Simulation summary

According to LDA, LiScS2 (space group P-6m2) (remark: doubtful) has an average electron effective mass of 1.00 m₀.

According to LDA+U, Cu2ScGaO4 (space group P-3m1) (1 + 1 superlattice) has an average electron effective mass of 0.45 m₀.